crystal & space group & case & method & result \\
\hline
Ho3Pt & Pnma & (031) face & DFT-r2SCAN & work function 3.36 eV \\
Ta5C3N3 & C2/m & - & DFT-PBEsol & average volume per atom 11.4 Å^3/atom \\